{"compound": "LaWBO6", "space_group": "P21", "system": "(11-1) surface", "method": "r2SCAN", "surface energy [J/m²]": 0.78}
{"compound": "SnNa2Se3", "space_group": "Cc", "system": "(010) surface plane", "method": "r2SCAN+rVV10", "remark": "perhaps lowered by a distortion", "surface energy [J/m²]": 0.38}
{"compound": "Zn16AuSc2", "space_group": "R3m", "system": "(11-20) surface plane", "method": "r2SCAN", "surface energy [J/m²]": 1.19}
{"compound": "AlAsO4", "space_group": "I-4", "system": "(110) surface plane", "method": "r2SCAN", "remark": "may be polar", "surface energy [J/m²]": 1.35}
{"compound": "Ta2MgSr3O9", "space_group": "P-3m1", "system": "(01-12) surface plane", "method": "r2SCAN", "remark": "may be polar", "surface energy [J/m²]": 1.72}
{"compound": "Ga2ZnGeN4", "space_group": "I-42m", "system": "(112) surface plane", "method": "r2SCAN", "remark": "may be polar", "surface energy [J/m²]": 2.51}
{"compound": "cubic perovskite Rh3YB", "system": "(100) surface plane", "method": "r2SCAN", "surface energy [J/m²]": 2.20}
{"compound": "InFe7N2", "space_group": "Fm-3m", "system": "(311) surface plane", "method": "r2SCAN", "surface energy [J/m²]": 1.63}
{"compound": "TiP", "space_group": "P6_3/mmc", "system": "(10-10) surface plane", "method": "r2SCAN+rVV10", "surface energy [J/m²]": 1.64}
{"compound": "Lu2PbO2", "space_group": "I4/mmm", "system": "(102) surface plane", "method": "r2SCAN", "surface energy [J/m²]": 0.94}
{"compound": "tetragonal WSi2", "space_group": "I4/mmm", "system": "(110) surface plane", "method": "r2SCAN", "surface energy [J/m²]": 2.44}
{"compound": "Mg2IrAl", "space_group": "F-43m", "system": "(100) surface", "method": "r2SCAN", "surface energy [J/m²]": 1.04}
{"compound": "In3SbTe2", "space_group": "Immm", "system": "(103) surface plane", "method": "RPBE", "surface energy [J/m²]": 0.12}
{"compound": "SnGe4O10", "space_group": "P-1", "system": "(012) surface plane", "method": "r2SCAN", "surface energy [J/m²]": 1.21}
{"compound": "K7Al2Sb5", "space_group": "P21/m", "system": "(010) surface", "method": "r2SCAN+rVV10", "surface energy [J/m²]": 0.37}
{"compound": "Bi2MnEr3Ho3", "space_group": "P-62m", "system": "(11-20) surface plane", "method": "r2SCAN", "surface energy [J/m²]": 0.95}